{"formula": "TiTe2S", "sg": "P21/m", "xc": "rVV10", "N(E) within ~0.4 eV of E_F [states/eV per atom]": 0.296, "largest normal-mode wavenumber at the simulation cell's Brillouin-zone center [cm⁻¹]": 313.6, "alloy formation enthalpy from the P21/m parent compounds TiS3 and TiTe3 [meV per atom]": 8.148}
{"formula": "SnZr3STe7", "sg": "P3m1", "case": "biaxial ε_∥ = -1.2%, (0001) plane", "xc": "r2SCAN+rVV10", "N(E) within ~0.4 eV of E_F [states/eV per atom]": 0.276, "elastic strain energy [meV per atom]": 2.973, "mean in-plane normal stress in the tension-positive convention [GPa]": -1.267}
{"formula": "VCo5", "sg": "Cmmm", "xc": "PBEsol", "remark": "doubtful", "N(E) within ~0.4 eV of E_F [states/eV per atom]": 1.251, "spin polarization near E_F [%]": -29.56, "maximum local spin moment [Bohr magnetons]": 1.220}
{"formula": "LaIrIn2", "sg": "Cmcm", "xc": "OFR2", "N(E) within ~0.4 eV of E_F [states/eV per atom]": 0.507}